When tetragonal Ga2TeSe2 (I41md, No. 109) is calculated with the RPA on a reaction (on r²SCAN's orbitals), the energy to give off solid Se by the RPA is 0.81 eV per Se atom.